Calculated properties

Compound	Symmetry	System	Method	Theoretical smallest direct gap [eV]
C6H4F8N2O6	P-1	+1.6% biaxial strain in the (100) plane, other dimensions held	HISS	7.396